First-principles data

reaction Ti(N(CH3)2)2Cl2(g) + 1/2 [AlCl3]2(g) + 3/2 H2(g) → TiAl(s) + 2 CH3NCH2(g) + 5 HCl(g); ωB97M-V with measured sublimation enthalpies and rev-vdW-DF2's formation energy of the solid (remark: this method missed its lab check); ΔrH(298 K) 8.01 eV
reaction Rh(acac)(CO)2(g) + Al(CH3)3(g) → RhAl(s) + CH3CCC(CH3)O(g) + C2H2(g) + 3 CO(g) + 4 H2(g), acac: acetylacetonate; CCSD(T) with measured sublimation enthalpies and rev-vdW-DF2's formation energy of the solid; ΔrH(298 K) 4.38 eV
reaction 3 Ir(acac)(CO)2(g) + 10 SiH2I2(g) → Ir3Si5(s) + 3 CH3C(O)CHCCH2(g) + 5 SiI4(g) + 3/2 CO2(g) + 9/2 CO(g) + 10 H2(g) + 3/2 H2O(g), acac: acetylacetonate; CCSD(T) with measured sublimation enthalpies and rev-vdW-DF2's formation energy of the solid; ΔrH(298 K) 0.76 eV
reaction MoO2I2(g) + Si2H6(g) → Mo(s) + 2 SiO(g) + 3 H2(g) + 2 I(g); ωB97M-V with measured sublimation enthalpies (remark: this method missed its lab check); ΔrH(298 K) 3.21 eV
the reaction NiCp2(g) + 1/3 Si3H8(g) → NiSi(s) + 2 CpH(g) + 1/3 H2(g); CCSD(T) with measured sublimation enthalpies and rev-vdW-DF2's formation energy of the solid; ΔrH(298 K) -1.51 eV
reaction Ni(CH2CHCH2)2(g) + 2 SiH4(g) → NiSi2(s) + 3 C2H2(g) + 6 H2(g); CCSD(T) with measured sublimation enthalpies and rev-vdW-DF2's formation energy of the solid; ΔrH(298 K) 3.74 eV
reaction Ti(N(CH3)2)4(g) + 3 SiH3Cl(g) → TiSi2(s) + SiHCl3(g) + 4 CH3NCH2(g) + 6 H2(g); ωB97M(2) with measured sublimation enthalpies and rev-vdW-DF2's formation energy of the solid (remark: the same calculation in ωB97M-V missed its lab check); ΔrH(298 K) 3.56 eV
reaction Ta((CH3)3CN)(N(CH3)2)3(g) → Ta(s) + CH3C(CH2)CH3(g) + 3 CH3NCH2(g) + 2 H2(g) + 1/2 N2(g); CCSD(T) with measured sublimation enthalpies; ΔrH(298 K) 5.05 eV